## WC-type niobium mononitride, neutral N vacancy (VN), periodic cell with 36 atoms
r²SCAN+rVV10 results
DOS near EF (about ±0.4 eV): 0.180 states/eV per atom

## 1T-tantalum(IV) sulfide
r2SCAN results
DOS near EF (about ±0.4 eV): 0.447 states/eV per atom

## ZrTi4N5 (R-3m), neutral B interstitial, 40-atom cell
PBEsol results
DOS near EF (about ±0.4 eV): 0.382 states/eV per atom

## PdTaNbS6, atomically thin sheet
LDA results
DOS near EF (about ±0.4 eV): 0.155 states/eV per atom

## HfNbC2 (Pmmn)
PBE results
DOS near EF (about ±0.4 eV): 0.286 states/eV per atom

## Fe2P-type Pt2Ge (P-62m)
MS2 results
DOS near EF (about ±0.4 eV): 0.207 states/eV per atom

## Sc2NbVAl4Sb4 (C222)
LAK results
DOS near EF (about ±0.4 eV): 0.466 states/eV per atom

## Si2CGe (P3m1), Bi atom occupying a Ge lattice site (BiGe), 1 out of 9
PBE+D3(BJ) results
DOS near EF (about ±0.4 eV): 0.281 states/eV per atom

## CaTi2S4 (P2/m), Pb atom occupying a Ti lattice site (PbTi) (site 2 of 2), 25% Pb-doped
vdW-DF2 results
DOS near EF (about ±0.4 eV): 0.528 states/eV per atom

## NbSiC2 (P63mc)
PBEsol results
DOS near EF (about ±0.4 eV): 0.383 states/eV per atom

## Fe3Co2Ni (P4/mmm), neutral Co-on-Ni antisite defect (CoNi), periodic cell with 24 atoms
r2SCAN results
DOS near EF (about ±0.4 eV): 0.689 states/eV per atom
spin polarization near the Fermi level: -61.43 %
total magnetic moment per cell: 53.8 μ_B
highest spin magnetic moment among all atomic sites: 2.989 μ_B

## Nb3VSe8 (P3m1), neutral Nb vacancy (Vac_Nb) (site 3 of 3), periodic cell with 36 atoms
PBE+D3(BJ) results
DOS near EF (about ±0.4 eV): 0.645 states/eV per atom
spin polarization near the Fermi level: -6.59 %
total magnetic moment per cell: 3.005 μ_B
highest spin magnetic moment among all atomic sites: 0.845 μ_B

## SnGeSi (Pmm2)
LAK results
DOS near EF (about ±0.4 eV): 0.050 states/eV per atom

## Fe2NiC (Cc)
PBE results
DOS near EF (about ±0.4 eV): 0.910 states/eV per atom
spin polarization near the Fermi level: -40.23 %
highest spin magnetic moment among all atomic sites: 1.720 μ_B

## Ta3CN2 (Imm2), Si substituting for C (site 2 of 2), 25% Si
PBEsol results
DOS near EF (about ±0.4 eV): 0.412 states/eV per atom

## Ir4Mn3Al (Im-3m), Si atom occupying a Mn lattice site (SiMn), 1 out of 12
PBEsol results
DOS near EF (about ±0.4 eV): 0.570 states/eV per atom
spin polarization near the Fermi level: 63.01 %
total magnetic moment per cell: 44.62 μ_B
highest spin magnetic moment among all atomic sites: 3.452 μ_B

## Pt8Ge3Si5 (Cm), neutral Ge-on-Si antisite defect (GeSi) (next to 1 Ge, 6 Pt and 1 Si), periodic cell with 32 atoms
PBEsol results
DOS near EF (about ±0.4 eV): 0.255 states/eV per atom

## TaNbC2 (P-6m2), neutral Ta-on-Nb antisite defect (TaNb), periodic cell with 32 atoms
PBE results
remark: doubtful: the k-mesh, or the interpolation on it, may be too coarse
DOS near EF (about ±0.4 eV): 0.383 states/eV per atom

## CuZnO2 (P3m1), neutral Zn-on-Cu antisite (site 3 of 3), 48-atom cell
PBEsol results
DOS near EF (about ±0.4 eV): 0.675 states/eV per atom

## FePd3 (Pmmm)
r2SCAN results
DOS near EF (about ±0.4 eV): 0.702 states/eV per atom
spin polarization near the Fermi level: -47.50 %
highest spin magnetic moment among all atomic sites: 3.485 μ_B
measured: FePd3 (AuCu3 type, Pm-3m): ordered moment 2.73 μB (for Fe, literature value, atomic order possibly incomplete)

## TaRu3 (Pm-3m), neutral Ta vacancy (VTa), periodic cell with 32 atoms
PBE results
DOS near EF (about ±0.4 eV): 1.133 states/eV per atom

## Hf2TiNb3N6 (P3m1), O substituting for N (site 6 of 6), 16.7% O
r2SCAN results
DOS near EF (about ±0.4 eV): 0.333 states/eV per atom

## L12 NiPd3
LDA results
DOS near EF (about ±0.4 eV): 1.562 states/eV per atom
spin polarization near the Fermi level: -38.48 %
highest spin magnetic moment among all atomic sites: 0.777 μ_B

## SnSi4C3Ge2 (Cm), B atom occupying a C lattice site (BC) (site 1 of 3), 16.7% B-doped
PBEsol results
DOS near EF (about ±0.4 eV): 0.190 states/eV per atom

## Ta4Nb3MoC6 (Pm)
PBEsol results
DOS near EF (about ±0.4 eV): 0.324 states/eV per atom
enthalpy of mixing ΔH_mix from the R3m end members Ta2Nb2C3 and Ta2Mo2C3: -42.97 meV atom⁻¹

## HfSn3Se8 (P2/m)
LDA results
DOS near EF (about ±0.4 eV): 0.179 states/eV per atom

## TaWS4 (P-6m2), Cl atom occupying a S lattice site (ClS) (next to 3 Ta), 1 out of 16
r2SCAN results
DOS near EF (about ±0.4 eV): 0.229 states/eV per atom

## NbWS4 (P-6m2), Mo atom occupying a W lattice site (MoW), 1 out of 4
PBE+D3(BJ) results
DOS near EF (about ±0.4 eV): 0.362 states/eV per atom

## Zr4TiCN4 (Immm), O atom occupying a N lattice site (ON) (next to 2 Ti and 4 Zr), 25% O-doped
r2SCAN results
DOS near EF (about ±0.4 eV): 0.399 states/eV per atom

## hcp ruthenium metal (P63/mmc)
PBE results
DOS near EF (about ±0.4 eV): 0.818 states/eV per atom

## Si3C2Ge (P21)
r2SCAN results
DOS near EF (about ±0.4 eV): 0.096 states/eV per atom

## TiNb2TaC4 (P2/m), W atom occupying a Ta lattice site (WTa), 1 out of 4
PBEsol results
DOS near EF (about ±0.4 eV): 0.340 states/eV per atom